Formula	Space group	Case	Method	Remark	Result
orthorhombic Ga₂Te₅	Cmc2₁	ultrathin sheet, 1L	r2SCAN+D3(BJ)	-	cleavage energy E_cl 0.30 J m-2
CdZn3S2Se2	Cm	(010) surface, 9.9 Å film	HSE	-	average nearest-neighbor distance 2.364 Å; film thickness measured between the outermost atomic centers 8.460 Å; shortest interatomic distance d_min 2.258 Å
(1 0 0) tetragonal N₄NbZr₄ surface	I4/m	7.1 Å thick layer	r2SCAN+D3(BJ)+SOC	-	electronic density of states near the Fermi level (within about 0.2 eV) 0.373 states/eV per atom
half-Heusler ZrPdGe	F-43m	(110) surface, 10.8 Å film	LAK	doubtful: it includes the strain energy of another functional's geometry	surface formation energy 1.80 J m-2
(1 0 0) orthorhombic Al₂As₃Ga surface	Pmn2₁	8.0 Å thick layer	HISS	doubtful: it includes the strain energy of another functional's geometry	surface formation energy 0.84 J m-2
(0 0 1) monoclinic Se₄Sn₃ surface	C2/m	18.6 Å thick layer	TM	-	electronic density of states near the Fermi level (within about 0.2 eV) 0.371 states/eV per atom
Ba2Sr2Ge2AsSe7	P1	close pair	HISS	-	theoretical largest spacing between adjacent energy levels near the Fermi level 2.229 eV; theoretical E_LUMO − E_HOMO 2.229 eV
trigonal C₅Ge₂Si₅	P3m1	Sn dopant on a Si site (site 3 of 5), 1 of 20 replaced	vdW-DF-cx	-	electronic density of states near the Fermi level (within about 0.4 eV) 0.119 states/eV per atom
(1 1 0) monoclinic ordered SnSe₀.₂₅Te₀.₇₅ surface	P2/c	11.1 Å thick layer	rev-vdW-DF2	doubtful: it includes the strain energy of another functional's geometry	surface formation energy 0.39 J m-2
tetragonal Ba₃EuO₁₀Ti₄	I4/mmm	-	HSE	doubtful: it includes the strain energy of another functional's geometry	enthalpy of formation -2.95 eV atom⁻¹
(1 0 0) tetragonal CoNi₂W surface	I4/mmm	5.2 Å thick layer	GGA-PBEsol	-	vacuum work function 4.81 eV
Pd2B	Pnnm	(110) surface, 13.8 Å film	r²SCAN	-	electronic density of states near the Fermi level (within about 0.2 eV) 0.281 states/eV per atom
orthorhombic CsF₄TlZn	Fmm2	-	DFT-LDA	-	direction-averaged hole mass m_h (harmonic mean) 1.354 m0
(112̄0) hexagonal MnNiSn surface	P6₃/mmc	4.3 Å thick layer	HSE	-	electronic density of states near the Fermi level (within about 0.2 eV) 0.236 states/eV per atom; spin polarization around the Fermi energy 31.27 %; max. atomic spin moment m_s 4.293 Bohr magnetons
orthorhombic F₅N₂Sb	Immm	C dopant on a N site, 1 of 8 replaced	HSE06+D3	-	a-axis lattice constant 4.047 Å; cell length b 7.828 Å; lattice parameter c 8.862 Å; ⟨d_NN⟩ at the dopant site 1.161 Å; relative change in volume per atom 0.342 %
tetragonal Al₈Co₄IrRh₃	P4/mmm	-	BEEF-vdW	-	volume 12.8 Å³/atom